2H-MoTe2 (space group P63/mmc) with N replacing 1.56% of the Te atoms (4.1×10²⁰ cm⁻³), layered bulk, neutral dopants in a periodic supercell, undoped r2SCAN+rVV10 lattice parameters, without SOC by r2SCAN on r2SCAN+rVV10 geometries (remark: not checked against measurements; its carriers are neither clearly free nor bound; the valence band edge is ill-defined) => doping-induced energy shift of the lowest VBM sublevel, minority spin -0.245 eV, VBM spectral weight in the lowest of its split levels (minority spin) 43 %, doping-induced shift of the second-lowest level of the split valence band edge (minority spin) 0.283 eV, 2nd-lowest E_v sublevel spectral weight (minority spin) 52 %